Calculated properties

Q: What does r²SCAN+rVV10 give for the band of the O-H stretch of weakly hydrogen-bonded OH bonded to Si (the lower in wavenumber of 2 such; one mode per cell) at the reacting site before the step O-H* + Hf(MeCp)2Me(OMe) → O-Hf(MeCp)2(OMe)* + CH4 on hydroxylated α-cristobalite SiO2(101) (single silanols, 4.9 OH/nm²) (1.6 nm² surface cell)?
A: The bond length averaged over the stretching bonds is 0.968 Å, the longitudinal interatomic force constant (Cartesian IFC) of the bond is 47.1 eV/Å² and the hydrogen-bonded H···O separation is 2.30 Å.